compound & symmetry & theory & remark & highest zone-center phonon [cm-1] \\
\hline
TiSiO$_{4}$ (titanium orthosilicate) & I$\bar{4}$ & rigid-ion Morse (force field) & without LO-TO splitting & 1057 \\